- a shorted capacitor of wurtzite Al0.67Sc0.33N (0001) between Pt(111) electrodes, 8 cation planes thick, ordered alloy with zigzag chains of the rarer cation, fcc Pt strained to fit the film, abrupt single-domain model, polarized from bottom to top, with one added N atom in the layer of cation plane 6 from the bottom, one per 55 Å², neutral cell: spin-polarized r2SCAN+rVV10 on geometries relaxed without spin (remark: not checked against measurements) formation energy of the added N (relative to N2 at 0 K, uncorrected) 2.94 eV